| Compound | Symmetry | Theory | Main component V<sub>zz</sub> of the EFG tensor at Pb [×10²¹ V/m²] | Asymmetry parameter of the electric field gradient at Pb |
|---|---|---|---|---|
| plumbic oxide | No. 87 | r²SCAN | 16.4 | 0.50 |